compound & symmetry & theory & remark & electron effective mass [m0] \\
\hline
K$_4$SiCN$_4$ & C2/m, #12 & r2SCAN & - & 0.67 \\
MnZn$_3$Se$_4$ & P-42m, #111 & PBEsol & - & 0.15 \\
Mg$_2$HgZn$_5$Se$_8$ & P3m1, #156 & HISS & - & 0.16 \\
Y$_2$Ag$_2$Te$_3$Se & Cm, #8 & r2SCAN & - & 0.71 \\
As$_2$OSe$_2$ & P2$_1$, #4 & HSE06+D3(BJ) & - & 0.18 \\
Cd$_3$HgSSe$_3$ & Pm, #6 & HISS & - & 0.12 \\
ZnHgS$_2$ & Pmn2$_1$, #31 & HSE06 & - & 0.15 \\
ZrSn$_3$S$_5$Se$_3$ & R3m, #160 & r2SCAN & - & 0.42 \\
KRbGa$_2$Te$_4$ & I422, #97 & r2SCAN & - & 0.31 \\
wolframite-type magnesium molybdate & P2/c, #13 & WC & - & 1.84 \\
In$_2$Ga$_3$Sb$_2$As$_3$ & Imm2, #44 & HSEsol & - & 0.03 \\
Mg2SnGeP4 & I-4 & HSE06 & - & 0.40 \\
KRbLaBiSe$_4$ & P2/m, #10 & vdW-DF3-opt1 & doubtful & 0.29 \\
VRuBi & F-43m, #216 & TASK & - & 0.58 \\
CsMgAgTe2 & Cmme & r2SCAN+D3(BJ) & - & 0.35 \\
BeZn$_4$STe$_4$ & I-4, #82 & PBEsol+D3(BJ) & - & 0.12 \\
LaH$_2$Br & R-3m, #166 & r2SCAN+D3(BJ) & - & 2.49 \\
TlVOBr3Cl & P1 & rVV10 & doubtful & 1.10 \\
BaHfBi$_2$O$_8$ & C2/m, #12 & HLE17 & doubtful & 0.41 \\
Rb$_2$BiSbO$_4$ & C2, #5 & PBEsol+D3(BJ) & - & 0.98 \\
Ta$_2$S$_5$ & C2/c, #15 & r2SCAN+D3(BJ)-ATM & - & 0.28 \\
LiZnSbO$_4$ & I-4, #82 & TASK & - & 0.53 \\
SrPbHg$_2$O$_2$S$_2$ & P3m1, #156 & rVV10 & - & 0.26 \\
Sr$_2$MgSb$_2$ & Cmc2$_1$, #36 & TASK & - & 0.33 \\
Cs$_2$Na$_2$HfSe$_3$S & P1, #1 & r2SCAN & - & 0.49 \\
BaSrCa$_2$I$_8$ & Immm, #71 & MGGAC & - & 0.66 \\
SnGe$_4$Si & Imm2, #44 & r2SCAN & doubtful: the gap is so narrow that the bands may be inverted & 0.02 \\
CsAuCdSe$_2$ & Cmme, #67 & PBEsol & - & 0.29 \\
SnSi4C5 & R3m & r2SCAN & - & 0.30 \\
Cs3BS3 & P63/m & r2SCAN+D3(BJ) & - & 0.70 \\
AgHg$_2$AlS$_4$ & I-42m, #121 & r2SCAN & - & 0.14 \\
NaN3 & I4/mcm & PBEsol & - & 0.98 \\